First-principles data

| Compound | System | Functional | Remark | Result |
|---|---|---|---|---|
| β-Si3N4(0001) slab terminated by 6.0 OH and 6.0 NH per square nanometer of surface | C atom (in C16H40N4Ta, which has no bond to the surface; bonded to N and 3 C) of reacted Ta(NtBu)(NEt2)3 (turned into C16H40N4Ta (with H from the slab, with no bond to the surface)), adsorbed at an areal density of 0.67/nm² | r2SCAN on r2SCAN+rVV10 geometries | the surface is metastable, as it has a lower form; other products may be lower | ground-state partial charge on C from Bader analysis 0.49 e; Bader atomic charge q(C) in the core-hole final state, hole charge counted -0.66 e; number of electrons gained by the adsorbate on core-hole formation from Bader analysis, which overestimates the charge transfer 0.05 |
| beta-Ga2O3 (010) (clean surface) | C atom (in CHO2; bonded to H and 2 O) of reacted HCOOH (split into CHO2 (on Ga) and H (on O)), adsorbed at an areal density of 0.73/nm² | r2SCAN on r2SCAN+rVV10 geometries | the surface is metastable, as it has a lower form; other products may be lower | ground-state partial charge on C from Bader analysis 1.67 e |